DFT results

orthorhombic Si₂CN₂H₂ [Cmc2₁] | r²SCAN+D4 | volume: 9.1 Å³/atom
trigonal Sc₂H₂O [P-3m1] | r2SCAN | formation energy: -1.75 eV/atom
trigonal Nb₃Pb₂TlO₁₀ [P3m1] | r2SCAN | mean electron effective mass: 0.84 m_e
CsPd2P2 [I4/mmm], wavelength: 633, thickness: 10 | PBEsol | yellowness b*: 9 | chroma C*: 19 | share of sunlight that a flat surface absorbs: 52 % | share of daylight that a film 10 nm thick passes: 44 % | width of the hyperbolic range of photon energy: 0.89 eV
orthorhombic NbH [Cmme] | r2SCAN | formation energy: -0.21 eV/atom
BaLaIn2 [P4/mmm] | r2SCAN | volume: 34.7 Å³/atom
trigonal Au₃K₂BH₄ [P3] | r²SCAN+rVV10 | density: 6.17 g/cm³ | energy above competing phases: 51 meV/atom | cohesive energy: 3.22 eV/atom | states at Fermi level: 0.11 per eV per atom
tetragonal PaON [P4/nmm] | r²SCAN+rVV10 | volume: 13.1 Å³/atom